According to ωB97M-V//ωB97X-D3(BJ), gaseous Hf(GeH3)(NMe2)3 (name: tris(dimethylamido)(germyl)hafnium) (remark: the ion is at best metastable) has a Hf 5d share of the extra electron's orbital in the relaxed anion of 65 %, a Hf 6s share of the extra electron's orbital in the relaxed anion of 11 %, a H 1s share of the extra electron's orbital in the relaxed anion of 6 %, a share of the extra electron's orbital in the relaxed anion that lies outside the free atoms' occupied shells of 9 % and a root-mean-square radius of the extra electron's orbital in the relaxed anion of 2.1 Å.